Computed values

Crystal; Symmetry; Method; Remark; Net magnetic moment [μB/atom]
rhombohedral Sb₂Se₃; -; r2SCAN+D4; -; 0.00
CaGeN; P3̄m1; DFT (r2SCAN); -; 0.00
BaGdCl₅; C2/c; r2SCAN+rVV10; the magnetic order is undecided; 1.00
Mn₃GaN; Pm3̄m; DFT (r2SCAN); -; 0.69
Y₂(CN₂)₃; R3̄c; DFT (r2SCAN); -; 0.00
NbBO₄; I4₁/amd; hybrid DFT (HSE06); -; 0.00
VWAsP; Pmn2₁; r2SCAN+rVV10; -; 0.00
KBaRhH₆; F4̄3m; DFT (r2SCAN); -; 0.00
Sc₃RhO₆; R3̄; DFT (r2SCAN); -; 0.00
GeSb4S8; F-43m; r2SCAN+rVV10; -; 0.00
Ca₂CoTaO₆; P2₁/m; r2SCAN+U; -; 0.00
Ba₄CaZr₅O₁₅; P4/mmm; DFT (r2SCAN); -; 0.00
Ba₅Y₈Mn₄O₂₁; I4/m; r2SCAN+U; -; 0.00
LiMn₃O₆; Cm; DFT (r2SCAN); -; 0.00
Cd2GeSiAs4; I-4; DFT (r2SCAN); -; 0.00
Ni₆Zn₅Al; C2/m; DFT (r2SCAN); -; 0.00